Crystal	Case	Method	Remark	E$_{B}$(Rh 3d5/2) (E$_{F}$ = 0, calibrated to one experimental line) [eV]	ΔBE(Rh 3d5/2) vs. the substrate peak [eV]
bare Rh(111)	surface Rh atom (bonded to 9 Rh, and to S of the adsorbate; 0.1 Å above the adsorbate-free surface's top heavy atom; one of 2 alike) beside intact adsorbed SF4, coverage 1.01 per nm²	PBEsol ΔSCF on r2SCAN+rVV10 geometries	its lab check passed, but had no case like this	306.92	-0.30